DFT results

## gas-phase dissociation Ir(MeCp)(cod) → Ir(cod) + MeCp, cod: 1,5-cyclooctadiene
ωB97M-V//ωB97X-D3(BJ) results
remark: not checked against measurements
bond dissociation energy at 0 K: 5.06 eV

## CClI2 + H channel of gas-phase CHClI2 dissociation
PBE0-D3(BJ)//ωB97X-D3(BJ) results
remark: not checked against measurements
bond dissociation energy at 0 K: 3.70 eV

## dissociation of gaseous Co(SiH3)(CO) into Co(CO) and SiH3
PBE0-D3(BJ)//ωB97X-D3(BJ) results
remark: not checked against measurements
bond dissociation energy at 0 K: 2.74 eV

## the gas-phase dissociation SnCl3(dmae) → SnCl2(dmae) + Cl, dmae: 2-dimethylaminoethoxo
ωB97M-V//ωB97X-D3(BJ) results
remark: not checked against measurements
bond dissociation energy at 0 K: 3.62 eV

## the gas-phase dissociation MnCl(CO)2 → Mn(CO)2 + Cl
r²SCAN-D4//ωB97X-D3(BJ) results
remark: not checked against measurements
bond dissociation energy at 0 K: 3.80 eV

## gas-phase dissociation Sn(O)Me → SnO + CH3
CCSD(T)//ωB97X-D3(BJ) results
remark: not checked against measurements
bond dissociation energy at 0 K: 0.39 eV

## gas-phase dissociation Ru(allyl)Cl(CO)3 → RuCl(CO)3 + allyl
PBE0-D3(BJ)//ωB97X-D3(BJ) results
remark: not checked against measurements
bond dissociation energy at 0 K: 2.49 eV

## gas-phase dissociation Se(SiMe3)2 → Se(SiMe3) + SiMe3
CCSD(T)//ωB97X-D3(BJ) results
remark: not checked against measurements
bond dissociation energy at 0 K: 3.59 eV

## the gas-phase dissociation MgH(vinyl) → MgH + C2H3
ωB97M-V//ωB97X-D3(BJ) results
remark: not checked against measurements
bond dissociation energy at 0 K: 3.14 eV

## the gas-phase dissociation Cu(OH)2 → Cu(OH) + OH
B2GP-PLYP-D3(BJ)//ωB97X-D3(BJ) results
remark: not checked against measurements; the double hybrid and the other functionals disagree
bond dissociation energy at 0 K: 2.29 eV

## the gas-phase dissociation Me2S → CH3SCH2 + H, parent molecule: dimethyl sulfide
r²SCAN-D4//ωB97X-D3(BJ) results
remark: not checked against measurements
bond dissociation energy at 0 K: 3.74 eV

## gas-phase dissociation TeMeBr → TeBr + CH3
r²SCAN-D4//ωB97X-D3(BJ) results
remark: not checked against measurements
bond dissociation energy at 0 K: 1.99 eV

## Ir(CO)2 + F channel of gas-phase IrF(CO)2 dissociation
ωB97M-V//ωB97X-D3(BJ) results
remark: not checked against measurements
bond dissociation energy at 0 K: 4.54 eV

## gas-phase dissociation CoMe(CO)2 → CoMe(CO) + CO
ωB97M-V//ωB97X-D3(BJ) results
remark: not checked against measurements
bond dissociation energy at 0 K: 0.75 eV

## the gas-phase dissociation Nb(NEt2) → Nb + NEt2
r²SCAN-D4//ωB97X-D3(BJ) results
remark: not checked against measurements
bond dissociation energy at 0 K: 3.29 eV

## OSFO2 + H channel of gas-phase FSO3H dissociation, parent molecule: fluorosulfonic acid
CCSD(T)//ωB97X-D3(BJ) results
remark: not checked against measurements
bond dissociation energy at 0 K: 4.73 eV

## the gas-phase dissociation GeMeI2 → GeMeI + I
CCSD(T)//ωB97X-D3(BJ) results
remark: not checked against measurements
bond dissociation energy at 0 K: 1.40 eV

## gas-phase dissociation P(vinyl)3 → P(vinyl)2 + C2H3
ωB97M-V//ωB97X-D3(BJ) results
remark: not checked against measurements
bond dissociation energy at 0 K: 3.14 eV

## gas-phase dissociation PCl2(OiPr) → PCl2 + OiPr
CCSD(T)//ωB97X-D3(BJ) results
remark: not checked against measurements
bond dissociation energy at 0 K: 3.91 eV

## SiF + Br channel of gas-phase SiFBr dissociation
r²SCAN-D4//ωB97X-D3(BJ) results
remark: not checked against measurements
bond dissociation energy at 0 K: 3.98 eV

## gas-phase dissociation SnMe2Br → SnMe2 + Br
r²SCAN-D4//ωB97X-D3(BJ) results
remark: not checked against measurements
bond dissociation energy at 0 K: 2.67 eV

## gas-phase dissociation InCl2(NHtBu) → InCl(NHtBu) + Cl
B2GP-PLYP-D3(BJ)//ωB97X-D3(BJ) results
remark: not checked against measurements
bond dissociation energy at 0 K: 3.80 eV

## dissociation of gaseous SnH2(NH2) into SnH2 and NH2
r²SCAN-D4//ωB97X-D3(BJ) results
remark: not checked against measurements
bond dissociation energy at 0 K: 2.14 eV

## gas-phase dissociation Hf(EtCp) → Hf + EtCp
r²SCAN-D4//ωB97X-D3(BJ) results
remark: not checked against measurements; an atom's spin-orbit lowering may be too small
bond dissociation energy at 0 K: 4.20 eV